Simulation summary

Compound  Space group  System  Functional  Calculated largest energy gap near the Fermi level [eV]  Calculated ε(lowest unoccupied) − ε(highest occupied) [eV]
In3Ga3PSb5  Cm  neutral P-on-Sb antisite (site 4 of 5), 36-atom cell  HISS+SOC  0.664  0.664